Simulation summary

Si dangling bond (backed by two O and one Si) with added NH2 near the interface of SiO2 on Si(001) (model 2), 0.9 Å from interface 1 on the amorphous SiO2 side; DFT-HSE06 (remark: one site in one model; the defect moves or rebonds away from this site; the site was built around H, so may be tight; a lower structure may be missing; its depth differs with its charge; not checked against measurements); NH2 binding energy (positive = bound), free-radical reference, Fermi level at the top of the Si valence band 2.57 eV; binding energy (positive if bound) relative to a free NH2 radical, Fermi level at mid-gap of Si 3.13 eV; Eb relative to an isolated NH2 radical (positive if bound), EF at the conduction-band minimum of Si 3.70 eV